Relaxed structures from a DFT study of a Si vacancy near the interface of HfO2/SiO2 on Si(001)

They can include metastable forms and reference structures, such as a clean host or a free molecule. Learned potentials proposed many of the starting structures, and made any amorphous part.

A periodic cell (H8Hf66O260Si243, charge -2), relaxed in HSE06:
577
Lattice="10.8885 10.8885 0 -10.8885 10.8885 0 1.0762 -0.3654 37.9438" pbc="T T T"
O 2.834 13.57 0.149
O -2.588 8.08 0.209
O -8.054 13.579 0.15
O -2.593 18.964 0.204
Si -1.445 9.233 0.286
Si -6.878 14.703 0.31
Si 4.004 14.697 0.314
Si -1.452 20.117 0.287
Si 1.576 1.696 0.434
Si 1.984 7.022 0.389
Si 1.573 12.578 0.433
Si 1.971 17.901 0.396
Si -3.706 6.944 0.515
Si -6.814 9.349 0.456
Si 4.082 9.355 0.454
Si -3.712 17.829 0.513
Si -1.741 3.533 0.643
Si 7.477 12.645 0.601
Si -3.408 12.651 0.598
Si -1.741 14.427 0.641
Si 0.22 8.109 1.566
Si -8.09 10.907 1.644
Si 2.799 10.903 1.645
Si 0.209 18.994 1.573
Si 2.996 5.423 1.733
Si -2.437 10.867 1.734
Si 8.445 10.859 1.738
Si -5.245 13.63 1.683
Si 5.64 13.623 1.686
Si 2.98 16.3 1.74
Si -2.608 5.35 1.819
Si -5.281 8.154 1.77
Si 5.607 8.151 1.769
Si -2.613 16.239 1.821
Si 0.077 2.722 1.871
Si 0.074 13.609 1.867
Si -1.128 6.756 3.015
Si -9.395 9.496 3.018
Si 1.501 9.493 3.023
Si -6.65 12.232 3.002
Si 4.237 12.222 3.009
Si -1.143 17.643 3.026
Si 1.53 4.121 3.087
Si -6.586 6.755 3.136
Si 4.31 6.76 3.147
Si -3.883 9.536 3.071
Si 6.999 9.525 3.078
Si 1.515 14.997 3.104
Si -1.136 1.25 3.205
Si -3.995 4.068 3.175
Si -1.134 12.145 3.209
Si -3.998 14.962 3.181
Si -8.014 8.145 4.397
Si -2.509 8.128 4.388
Si 2.879 8.145 4.412
Si -5.291 10.882 4.406
Si 5.588 10.861 4.418
Si -7.993 13.592 4.401
Si 2.89 13.576 4.41
Si -2.53 19.003 4.408
Si -2.571 2.664 4.451
Si -5.286 5.424 4.546
Si 0.184 5.449 4.461
Si -10.67 10.795 4.516
Si 0.226 10.799 4.512
Si -2.572 13.561 4.454
Si 0.155 16.329 4.475
Si -5.286 16.313 4.563
Si -1.187 4.047 5.786
Si 4.21 4.046 5.833
Si -3.869 6.793 5.804
Si 1.537 6.801 5.808
Si -6.639 9.499 5.766
Si -1.174 9.46 5.813
Si 4.245 9.487 5.805
Si -9.321 12.222 5.804
Si -3.939 12.226 5.801
Si 1.574 12.204 5.826
Si 6.947 12.206 5.794
Si -1.227 14.945 5.827
Si 4.219 14.923 5.821
Si 1.526 17.687 5.793
Si -1.192 20.342 5.815
Si 7.001 6.79 5.851
Si -5.252 8.158 7.139
Si 8.318 10.835 7.133
Si -2.549 10.858 7.118
Si 0.181 13.585 7.149
Si 2.879 16.322 7.146
Si 0.183 2.694 7.155
Si -2.535 5.411 7.161
Si 2.867 5.426 7.177
Si 0.18 8.124 7.189
Si 5.596 8.123 7.203
Si 2.904 10.832 7.214
Si -7.975 10.856 7.163
Si -5.29 13.584 7.168
Si 5.602 13.567 7.157
Si -2.599 16.281 7.245
Si 0.155 18.989 7.179
Si 1.516 4.077 8.533
Si -6.616 6.774 8.489
Si -1.18 6.763 8.526
Si -3.881 9.516 8.5
Si 6.98 9.498 8.527
Si -6.61 12.214 8.52
Si -1.205 12.228 8.484
Si 4.281 12.211 8.542
Si 9.679 12.203 8.478
Si 6.975 14.924 8.498
Si 1.535 14.97 8.508
Si 1.53 20.363 8.493
Si 4.213 6.752 8.582
Si 1.55 9.433 8.585
Si -4.036 14.948 8.625
Si -1.207 17.649 8.563
Si 2.924 2.707 9.842
Si 0.143 10.845 9.83
Si 11.001 10.792 9.819
Si 2.937 13.639 9.849
Si 0.182 5.458 9.902
Si -7.956 8.148 9.852
Si 8.278 8.099 9.913
Si -2.528 8.159 9.868
Si 5.635 10.842 9.903
Si -5.207 10.883 9.864
Si -2.58 13.571 9.864
Si 8.32 13.551 9.861
Si 0.179 16.301 9.899
Si 5.637 16.306 9.854
Si 2.848 8.022 10.019
Si 5.411 5.361 10.071
Si 1.523 1.296 11.026
Si 1.547 12.231 11.08
Si -1.198 4.044 11.159
Si -3.899 6.79 11.199
Si 4.314 9.443 11.242
Si -6.542 9.499 11.182
Si -1.241 14.951 11.204
Si 1.567 17.688 11.219
Si 6.867 6.772 11.282
Si -1.189 9.52 11.264
Si 9.65 9.476 11.255
Si -3.879 12.219 11.291
Si 6.993 12.199 11.278
Si 4.317 14.967 11.268
Si 3.997 3.969 11.549
Si 1.577 6.551 11.462
Si 0.301 2.719 12.38
Si 2.96 10.945 12.412
Si -7.912 10.952 12.377
Si 0.152 13.518 12.419
Si -2.516 5.457 12.534
Si 0.24 8.162 12.534
Si -5.206 8.15 12.611
Si -2.597 16.328 12.578
Si 2.961 16.381 12.591
Si 0.206 19.052 12.577
Si -2.565 10.828 12.685
Si 8.32 10.827 12.681
Si -5.224 13.574 12.666
Si 5.696 13.61 12.66
Si 5.582 8.104 12.751
Si 1.961 4.305 13.169
Si -9.203 9.592 13.727
Si 1.51 14.919 13.679
Si -1.044 1.327 13.797
Si 1.688 9.565 13.766
Si -1.115 6.818 13.885
Si -6.587 12.156 13.927
Si -1.115 12.194 13.922
Si 4.284 12.203 13.914
Si -1.189 17.702 13.909
Si -3.808 4.119 13.996
Si 4.065 6.785 14.036
Si -6.623 6.885 14.031
Si -3.935 15.022 14.041
Si -3.873 9.44 14.13
Si 6.979 9.481 14.153
Si 0.311 5.19 14.749
Si 2.656 2.674 14.839
Si 2.618 13.407 15.032
Si 0.024 16.066 15.027
Si 0.619 0.272 15.077
Si -1.995 3.001 15.066
Si 0.577 11.065 15.142
Si -7.594 8.745 15.188
Si 3.343 8.729 15.228
Si -5.781 10.351 15.217
Si 5.098 10.429 15.242
Si -2.187 13.865 15.151
Si -4.988 5.744 15.278
Si 5.804 5.874 15.282
O 1.524 1.595 15.364
O -0.739 4.029 15.37
Si -2.611 7.812 15.432
Si 8.227 7.86 15.452
O 1.559 12.295 15.587
O -1.059 14.97 15.644
O -3.797 6.746 15.77
O 7.103 6.745 15.799
H 1.052 5.731 15.917
H 0.818 16.683 16.114
O 2.989 3.446 16.253
O 3.047 14.234 16.373
O -2.691 13.09 16.509
O 8.351 13.191 16.452
O 0.451 21.298 16.542
O 0.34 10.279 16.572
H -5.507 10.755 16.628
H 5.402 10.907 16.624
O 5.134 5.457 16.723
O 2.534 8.687 16.711
O 5.163 16.259 16.689
O 2.513 19.542 16.668
O -1.96 8.119 16.928
O -1.965 19.029 16.937
Si 1.322 9.392 17.522
Si 1.337 20.314 17.489
Si 2.601 3.412 17.812
O -0.79 5.964 17.93
Si 7.953 13.641 17.942
Si 2.611 14.295 17.919
O 6.527 14.405 17.87
O -4.37 14.483 17.896
Si -2.992 13.651 17.985
O -0.8 16.87 17.999
O 1.107 4.031 18.057
Si 5.33 4.668 18.085
O 1.106 14.924 18.086
Si 5.363 15.505 18.084
Si -1.063 7.543 18.152
O 0.36 8.295 18.228
Si -1.071 18.459 18.163
O 0.342 19.237 18.176
O -8.238 12.792 18.389
O -1.62 3.553 18.483
O 2.672 12.816 18.545
O -1.634 14.421 18.477
O 3.853 4.16 18.554
Si -0.333 4.56 18.602
O 3.875 15.081 18.602
Si -0.356 15.437 18.625
O -8.861 10.268 18.693
O 1.978 10.285 18.712
O 7.595 12.399 18.9
O -3.388 12.451 18.976
O -4.9 5.538 19.269
O 5.912 5.582 19.301
Si -8.786 11.705 19.427
Si 2.073 11.685 19.502
O -1.837 7.754 19.607
O -1.824 18.692 19.623
O 0.599 1.31 19.837
O 0.575 12.202 19.889
O -4.204 10.124 19.969
O 6.714 10.12 19.953
O -0.146 4.809 20.186
Si -3.339 11.483 20.243
Si 7.588 11.479 20.212
O -0.161 15.66 20.21
O -1.751 11.176 20.461
O 9.171 11.171 20.477
Si -4.493 5.198 20.793
O -7.905 11.603 20.781
Si -4.516 16.099 20.8
O 2.941 11.536 20.857
Si -0.436 1.07 21.023
Si -0.485 11.956 21.05
O -3.052 4.562 21.117
O -3.069 15.464 21.099
Si -1.666 8.007 21.196
Hf 6.016 8.832 21.249
Si -1.678 18.91 21.218
Hf -4.87 8.822 21.266
O 5.282 15.078 21.442
O -4.513 6.677 21.482
O 6.365 6.687 21.502
O -5.607 15.071 21.455
O -0.523 8.978 21.613
O -3.808 12.143 21.635
O 7.087 12.152 21.59
O 3.272 5.814 21.664
O 3.257 16.692 21.668
O -0.549 19.882 21.672
Hf -1.14 4.506 21.787
Hf -1.169 15.389 21.806
O -0.804 2.45 21.874
O -6.715 8.269 21.872
O 4.177 8.281 21.909
O -0.848 13.336 21.901
O -3.022 8.565 22.009
O 7.847 8.578 22.019
O -1.543 6.604 22.065
O 1.577 7.752 22.145
O -1.561 17.497 22.067
O 1.578 18.651 22.137
O 2.833 3.214 22.162
Si 3.886 4.417 22.191
O 2.847 14.09 22.179
Si 3.892 15.302 22.194
O 0.258 0.334 22.297
O 0.173 11.206 22.331
Si 3.035 7.237 22.373
Si 3.034 18.125 22.362
O 5.459 10.283 22.549
O -5.425 10.27 22.567
Hf -7.764 11.988 22.701
Hf 3.131 11.973 22.761
O 0.4 4.843 23.146
Hf 0.712 9.278 23.119
O 0.389 15.733 23.148
Hf 0.73 20.175 23.126
O -8.251 10.025 23.248
Hf -3.302 6.654 23.297
O 2.61 10.006 23.274
Hf -3.313 17.547 23.309
Hf -4.307 11.771 23.511
Hf 6.596 11.781 23.479
O -6.019 12.832 23.554
O 4.898 12.852 23.55
O 1.614 1.869 23.731
O 1.586 12.754 23.721
O 3.843 4.638 23.848
O -4.41 5.039 23.829
O 3.848 15.532 23.849
O -4.418 15.926 23.833
Hf -0.425 1.592 23.916
O -2.023 4.899 23.94
Hf -0.448 12.473 23.942
O -2.033 15.789 23.947
O 3.356 7.246 24.045
O -4.996 7.634 24.038
O -2.478 12.906 24.009
O 8.427 12.907 23.977
O 3.357 18.147 24.036
O 5.89 7.632 24.064
Hf -6.427 9.237 24.117
Hf 4.468 9.228 24.102
Hf 1.853 3.875 24.18
Hf 1.848 14.761 24.173
Hf -0.462 6.074 24.714
O 0.58 7.87 24.652
O -0.242 10.652 24.73
O 10.658 10.662 24.712
Hf -0.463 16.965 24.714
O 0.586 18.762 24.654
O -2.166 7.467 24.771
O -2.164 18.358 24.775
O -4.656 10.188 24.891
O 6.231 10.199 24.869
Hf 5.047 5.95 24.997
Hf -3.386 14.53 25.018
Hf 7.517 14.529 25.005
Hf 5.054 16.845 24.989
O -7.161 11.234 25.105
O 3.72 11.261 25.067
O 0.119 3.091 25.253
O 0.12 13.988 25.26
O 1.375 16.412 25.449
O 1.373 5.525 25.455
O -4.324 12.603 25.513
O 6.588 12.604 25.498
Hf -6.36 13.095 25.696
Hf 4.548 13.109 25.69
O 2.716 3.048 25.9
O 2.724 13.93 25.886
O -5.305 14.925 25.94
O 5.598 14.93 25.934
Hf 2.163 7.355 26.004
O -7.171 8.799 26.024
O 3.716 8.813 26.009
Hf 2.165 18.238 26.006
O -4.192 6.308 26.337
O 6.7 6.298 26.339
O 3.754 6.06 26.51
O -2.27 9.794 26.516
O 8.627 9.796 26.504
O 3.757 16.941 26.503
O -1.101 6.031 26.595
O -1.099 16.919 26.596
Hf -4.05 10.675 26.748
Hf 6.847 10.68 26.727
Hf -2.582 7.606 26.771
Hf 8.307 7.606 26.773
Hf -0.35 10.459 26.782
Hf 10.545 10.465 26.774
O 1.471 0.802 26.862
O -2.897 3.783 26.907
O 1.29 9.153 26.87
Hf -7.854 10.493 26.922
Hf 3.034 10.505 26.902
O 1.466 11.692 26.856
O -2.902 14.67 26.916
O 1.29 20.04 26.873
O -0.949 1.486 27.047
O -0.953 12.373 27.046
Hf 0.941 2.739 27.156
Hf 0.942 13.628 27.153
O 4.704 11.825 27.339
O -6.191 11.833 27.361
O -4.381 8.865 27.566
O 6.512 8.871 27.556
Hf -4.376 4.943 27.891
Hf -4.377 15.834 27.902
O -0.908 7.96 28.017
O -0.912 18.844 28.022
O 1.946 6.933 28.064
O 1.947 17.818 28.063
O -0.5 3.943 28.199
O -3.624 12.059 28.178
O 7.263 12.059 28.167
O -0.499 14.83 28.2
O 2.238 3.815 28.322
O 2.243 14.7 28.316
Hf -2.011 13.414 28.383
Hf 8.876 13.414 28.379
Hf 3.381 5.497 28.495
O -2.858 6.196 28.542
O -5.982 14.61 28.487
O 4.91 14.602 28.472
Hf 3.382 16.383 28.49
O -2.859 17.085 28.548
Hf -0.927 5.887 28.739
Hf -0.928 16.772 28.741
O -5.671 6.429 28.844
O 5.217 6.436 28.844
O -8.11 9.736 28.89
O 2.784 9.745 28.871
O -0.26 10.353 28.864
O 10.629 10.353 28.856
Hf 0.836 8.536 28.974
Hf 0.831 19.422 28.976
Hf -5.295 12.798 29.201
Hf 5.596 12.793 29.198
O 0.92 1.894 29.361
Hf -5.122 8.364 29.393
Hf 5.765 8.375 29.384
O 0.919 12.783 29.36
O -3.591 14.374 29.414
O 7.297 14.375 29.409
O -5.48 10.518 29.658
O 5.407 10.525 29.656
O -7.161 12.425 29.901
O 3.726 12.426 29.89
O 0.178 6.959 30.107
O 0.18 17.842 30.108
Hf 2.354 2.998 30.203
Hf 2.354 13.887 30.2
O -1.621 12.776 30.268
O 9.264 12.775 30.263
O 2.892 5.132 30.376
O -3.516 8.23 30.379
O 7.369 8.239 30.375
O 2.892 16.018 30.373
Hf -7.271 10.397 30.536
Hf 3.609 10.398 30.527
Hf 0.004 11.395 30.581
Hf 10.889 11.393 30.578
O -1.347 4.659 30.767
O -1.347 15.546 30.767
O -6.463 8.514 30.909
O 4.42 8.517 30.898
O 0.903 9.378 30.882
O 0.883 20.264 30.884
O 5.851 13.4 31.247
O -5.036 13.397 31.251
Hf -2.962 14.145 31.405
Hf 7.926 14.147 31.401
O 1.936 0.86 31.603
O 1.942 11.753 31.601
O 1.065 3.705 31.669
O 1.066 14.593 31.668
Si -3.174 8.419 31.944
Si 7.711 8.422 31.94
Si -0.305 4.509 31.982
Si -0.305 15.395 31.981
O 3.512 3.408 32.059
O -3.819 4.934 32.096
Hf 0.274 7.883 32.146
O 3.513 14.297 32.058
O -3.819 15.822 32.095
Hf 0.268 18.769 32.148
O -1.713 7.858 32.188
O -1.72 18.744 32.185
O 2.401 7.233 32.258
O -3.417 9.964 32.324
O 7.469 9.966 32.324
O -1.007 10.998 32.274
O 9.878 11.002 32.273
O 2.399 18.121 32.26
Hf 2.52 5.206 32.462
Si -6.065 13.498 32.517
Si 4.826 13.501 32.517
Hf 2.518 16.093 32.461
O 0.356 5.831 32.614
O -3.068 12.606 32.63
O 7.818 12.61 32.628
O 0.355 16.717 32.616
O -7.689 9.853 32.705
O 3.204 9.855 32.701
O -4.371 7.601 32.767
O 6.511 7.603 32.761
O 4.732 5.971 32.946
Si -2.473 11.148 32.931
Si 8.413 11.151 32.93
O -6.653 12.016 32.865
O 4.24 12.02 32.868
O 4.734 16.861 32.95
Hf -6.835 7.97 32.973
Hf 4.056 7.973 32.967
Si -8.162 11.374 32.996
Si 2.732 11.377 32.994
O -1.104 3.604 33.097
Si -4.507 5.953 33.107
Si 6.379 5.954 33.103
O -1.105 14.489 33.096
O 0.277 8.718 33.942
O -5.473 14.194 33.864
O 5.415 14.197 33.865
O 0.271 19.606 33.943
O 1.904 0.787 34.312
O 1.906 11.676 34.309
O 2.446 5.221 34.417
O 2.446 16.108 34.416
O -3.708 5.843 34.52
O 8.263 10.966 34.549
O -3.712 16.735 34.517
O -2.623 10.962 34.55
Si -0.904 3.437 34.76
O 3.417 7.63 34.817
Si -0.905 14.324 34.759
O 3.413 18.516 34.824
O 0.619 2.881 35.104
O 0.617 13.768 35.104
O 3.476 2.512 35.339
O -1.269 4.905 35.311
O -1.638 7.451 35.255
O -2.099 13.388 35.264
O 3.475 13.401 35.34
O 8.791 13.389 35.266
O -1.273 15.792 35.307
O -1.643 18.339 35.256
Si 2.445 6.466 35.447
Si -0.148 8.132 35.378
Si -5.788 13.664 35.394
Si 5.099 13.667 35.395
Si 2.44 17.351 35.449
Si -0.152 19.018 35.379
Si 1.946 1.939 35.466
Si -2.417 6.054 35.5
O -4.692 12.447 35.511
O 6.197 12.452 35.513
Si 1.945 12.826 35.465
Si -2.421 16.941 35.498
Si -3.08 12.126 35.574
Si 7.809 12.129 35.575
O 0.935 6.984 35.715
O 0.93 17.869 35.713
O -0.101 9.193 36.631
O -5.469 14.652 36.646
O -0.103 20.079 36.633
O 5.414 14.652 36.651
O 1.857 1.23 36.914
O 2.855 5.893 36.906
O 1.855 12.115 36.912
O 2.846 16.777 36.91
O -3.05 5.987 36.988
O -3.053 16.869 36.986
O -2.753 11.67 37.073
O 8.136 11.669 37.072
H -0.203 3.577 37.245
H -5.098 9.552 37.181
H 5.806 9.565 37.187
H -0.202 14.479 37.245
O -6.823 7.854 37.926
O 4.075 7.863 37.91
